Q: What does rev-vdW-DF2 give for MeCp adsorbed on Rh(111)?
A: The shortest bond from adsorbate C to surface Rh is 2.11 Å and the longest C-C bond length within the adsorbate is 1.50 Å.

Q: What does r²SCAN with HSE06 band edges + a hydrogenic model with r²SCAN's band mass give for a scandium dopant on a carbon site in 3C-silicon carbide [F-43m] (growth conditions chosen to minimise the dopant's formation energy, chemical potentials of -1.22 eV (Sc) and -0.06 eV (C) referenced to the elements) (remark: not converged with the cell's size; not checked against measurements)?
A: The formation energy with Fermi level at valence band top (charge 0) is 9.71 eV.

Task: estimate the LC-ωPBE result for a Ge-centred dangling bond with Si₂Ge back-bonds near the SiO2/Si0.5Ge0.5(001) interface with Si0.5Ge0.5 at its own relaxed lattice constant (0.5 Å into the Si0.5Ge0.5 from interface 2, total charge 0, reaction: Ge• + H2 → Ge-H + H) (remark: one path at one site in one model; the released atom ends up bonded, not free; the same calculation in HSE06 missed its lab check).
Answer: reverse barrier 1.48 eV

Q: What does DFT (PBEsol) give for C migration by the vacancy mechanism in rock-salt TiN [Fm-3m] (path: the lowest for long-range travel, on N's site, paired with a vacancy of N) (remark: not checked against measurements)?
A: The migration barrier is 4.39 eV.

Task: estimate the rev-vdW-DF2//r²SCAN+rVV10 result for the reaction SiH2Cl2(g) → SiH2Cl* + Cl* (dissociative adsorption; SiH2Cl goes to the As atom and Cl to the Si atom) at the two atoms of one dimer (bare Si and bare As) on otherwise hydrogen-terminated Si(001) 2x1 surface (2.36 nm² supercell) (remark: r2SCAN+rVV10 missed its lab check on barriers; a barrierless path may exist; a lower path may exist).
Answer: activation barrier (from the adsorbed state) 0.63 eV, transition-state energy (relative to the separated reactants) 0.32 eV, reverse barrier 0.69 eV and overall barrier (largest rise from any state to a later one) 0.63 eV

Task: estimate the r²SCAN+rVV10 result for initially bare Cu(111), after adsorbing 9.1 Cl per nm² (0.66 nm² cell).
Answer: number of broken back bonds in the cell 0.0

Q: What does r2SCAN meta-GGA give for polar orthorhombic (Pca21) Hf0.5Zr0.5O2 with W on 12.5% of the cation sites and compensating vacancies on 6.25% of the cation sites (stress-free, one quasi-random Zr14Hf12W4O64 cell, single domain, axis 1 the long one and 3 along the polarization as counted from fluorite) (remark: not checked against measurements; the polar phase is strongly distorted; functionals disagree widely)?
A: The piezoelectric constant e33 is -1.16 C/m².

Task: estimate the HSE06 hybrid DFT result for the yttrium interstitial in diamond cubic silicon [Fd-3m] (charge +1, spin 1, about C3v symmetry, nucleus: Si with 4 Si at 2.31 to 2.35 Å, 4.87 Å from the atom with the most spin, mean of 3 alike) (remark: the ground state is unsure; the isotropic part lacks core polarization).
Answer: principal ²⁹Si hyperfine value (smallest in size) -7.88 MHz, principal ²⁹Si hyperfine value (middle in size) -8.29 MHz and principal ²⁹Si hyperfine value (largest in size) -8.45 MHz

Task: estimate the r²SCAN+rVV10 result for Gd-doped polar orthorhombic Hf0.5Zr0.5O2 (Pca2₁) with Gd on 12.5% of cation sites and charge-compensating vacancies on 3.12% of O sites ((111) thin film under -2% biaxial strain, one quasirandom Hf14Zr14Gd4O62 supercell).
Answer: mean Born effective charge of Gd 4.01 e, mean Born effective charge of Hf 5.17 e, mean Born effective charge of Zr 5.28 e and mean Born effective charge of O -2.62 e

Q: What does r2SCAN meta-GGA give for an O atom (bonded to 2 In and 1 Zn; 3.77 Å from the defect) at interstitial H (charge -1; as H on metal; nearest metals Zn at 1.7 Å, Ga at 1.8 Å, In at 2.6 Å, Ga at 3.2 Å and Zn at 3.2 Å) in amorphous oxide with a metal composition of In:Ga:Zn = 3:1:2 (remark: such values missed their lab check; a learned potential made the glass; usually not the lowest form at this charge)?
A: The quadrupole coupling C_Q of ¹⁷O is 4.16 MHz and the field-gradient asymmetry η is 0.52.

Q: What does RPBE//rev-vdW-DF2 give for *SiHI2 → *SiI2 + *H on C54-TiSi2(111) (Si-terminated)?
A: The activation barrier from the adsorbed reactant is 0.26 eV.

Q: What does r²SCAN+rVV10 give for a 180° domain wall on the (010) plane of Pca2_1 HfO2 (with the tetragonal pattern reversed and the polar layers shifted by half a cell, strained across the polar axis by 0% along a and +3% along b) (remark: not checked against measurements)?
A: The calculated band gap (of a single domain, on the supercell's k-mesh) is 4.90 eV, the calculated band gap (with the walls, on the supercell's k-mesh) is 4.30 eV, the valence band edge relative to a single domain's is 0.42 eV and the conduction band edge relative to a single domain's is -0.18 eV.

Task: estimate the DFT (PBEsol) result for the Al vacancy on Al-terminated I4/mmm Al4Ca(112) (ideal cut, lowest-energy termination) (remark: not checked against measurements).
Answer: effective formation energy (against the bulk, stoichiometric crystal at 300 °C) 0.79 eV

Q: What does DD-r²SCAN + one-dimensional multiphonon theory with HSE06 coupling give for Ag on Si's site in beta-Si3N4 [P63/m] (net spin 3 μB at charge 0 and 2 μB at charge -1) (remark: from an extrapolated curve; other routes probably dominate; such values missed their lab check badly, and real capture can be far faster)?
A: The direct multiphonon capture cross-section at 300 K (hole capture at charge -1) is 1.5e-16 cm².

Q: What does ωB97M(2)//PBE0-D3(BJ) give for the gas-phase reaction TaF3Cl2 → TaF3Cl + Cl?
A: The bond dissociation enthalpy at 298 K is 405.4 kJ/mol.

Q: What does r2SCAN meta-GGA give for interstitial oxygen in low-density amorphous InGaZnO4 (4.75 g/cm³) (at a site where it rests at charge 0 as a peroxide ion, with O bonded to Zn at 1.95 Å, In at 2.15 Å, and O bonded to Zn at 2.12 Å, In at 2.29 Å, In at 2.31 Å) (remark: a learned potential made the glass; not checked against measurements, and a related check on crystals missed; one site in one model)?
A: The transition level above valence band (0/-2) is 0.72 eV.